Calculated properties

CaAg₂Ge (R3̄m) was studied in LDA+SOC, where its electronic DOS in a window of about ±0.2 eV centered on the Fermi energy equals 0.288 states/eV per atom and its Fermi velocity averaged over the Fermi surface equals 7.018 10⁵ m/s.

InSb-IV (Cmcm) (+2.4% uniaxial strain along [001], other dimensions held) was studied in r2SCAN, where its calculated bandgap equals 0.0 eV. When unstrained InSb (sphalerite, F-43m) is measured, the band gap is 0.17 eV (300 K, direct).

TiPdCuAu (I4̄m2) was studied in revTPSS, where its electronic DOS in a window of about ±0.2 eV centered on the Fermi energy equals 0.666 states/eV per atom, its Fermi velocity averaged over the Fermi surface equals 2.586 10⁵ m/s, its spin polarization near EF equals 39.92 % and its maximum local spin moment equals 0.361 Bohr magnetons.

AgCuAl₂O₄ (P6̄m2) was studied in PBEsol, where its bulk elastic modulus equals 176 GPa.